{"formula": "triclinic Ge5As4P25", "sg": "P-1", "xc": "DD-r2SCANH with spin-orbit coupling", "computed band gap [eV]": 0.81}
{"formula": "tetragonal MgIn (112)", "sg": "P4/mmm", "xc": "r2SCAN+rVV10", "work function [eV]": 3.87}
{"formula": "orthorhombic ZrSn3O8", "sg": "Pmmm", "case": "temperature: 300, grain: 1000", "xc": "r2SCAN", "lattice thermal conductivity in its best direction at 300 K by the Boltzmann equation in r2SCAN [W/(m K)]": 42.34, "mean lattice thermal conductivity with one isotope of each element at 300 K by the Boltzmann equation in r2SCAN [W/(m K)]": 33.13, "share of the heat-carrying phonons' scattering that is by four-phonon collisions at 300 K by the Boltzmann equation in r2SCAN [%]": 4.0, "free path beyond which half of the heat is carried at 300 K by the Boltzmann equation in r2SCAN [nm]": 68.9, "lattice thermal conductivity along a at 300 K by the Boltzmann equation in r2SCAN [W/(m K)]": 27.20, "lattice thermal conductivity along b at 300 K by the Boltzmann equation in r2SCAN [W/(m K)]": 26.31}
{"formula": "rock-salt ZnS", "sg": "Fm-3m", "case": "wavelength: 193", "xc": "HSE06 with independent particles", "absorption coefficient at 193 nm on HSE06's bands [per μm]": 183.96, "electronic permittivity by independent particles on HSE06's bands": 7.55, "measured": "ZnS (phase not stated): electronic permittivity 5.1"}
{"formula": "Zn2MnO3", "sg": "Cc", "xc": "r2SCAN+U", "volume [Å³/atom]": 12.3}
{"formula": "orthorhombic Y2Te3", "sg": "Cmcm", "xc": "r2SCAN with spin-orbit coupling", "inversion energy by r2SCAN (negative if inverted) [eV]": 0.60}
{"formula": "orthorhombic Hf4Ta8BiSb2As", "sg": "Pmm2", "case": "nonmagnetic calculation", "xc": "r2SCAN", "volume [Å³/atom]": 19.6}
{"formula": "orthorhombic Hf8O15 (011)", "sg": "Imm2", "xc": "r2SCAN", "surface energy [J/m2]": 1.23}
{"formula": "monoclinic NbSe2I2", "sg": "C2/m", "xc": "r2SCAN+rVV10", "formation energy [eV/atom]": -0.67}
{"formula": "NiMn5N5", "sg": "C2/m", "xc": "r2SCAN", "volume [Å³/atom]": 9.6}
{"formula": "beta-Ga2O3", "sg": "C2/m", "xc": "r2SCAN", "density [g/cm³]": 5.93, "energy above competing phases [meV/atom]": -343, "cohesive energy [eV/atom]": 4.93, "measured": "density 5.88 g/cm³ (beta), cohesive energy 4.94 eV per atom (heats of formation)"}
{"formula": "Rb8AuIn11", "sg": "R-3c", "xc": "r2SCAN", "density [g/cm³]": 4.40, "energy above competing phases [meV/atom]": -4, "cohesive energy [eV/atom]": 2.08}
{"formula": "rhombohedral Gd2Y2O4TeF2", "sg": "R-3m", "xc": "r2SCAN", "density [g/cm³]": 6.79, "energy above competing phases [meV/atom]": 51, "cohesive energy [eV/atom]": 6.57}
{"formula": "Ti3N2", "sg": "P-3m1", "xc": "r2SCAN", "computed band gap [eV]": 0.00}
{"formula": "monoclinic ZrIBr", "sg": "Cm", "xc": "HSE06", "computed band gap [eV]": 1.01}
{"formula": "Nb4MoBe2Si", "sg": "I4/mcm", "xc": "PBEsol", "resistivity at 300 K of a square wire 8 nm wide [μΩ cm]": 76.3}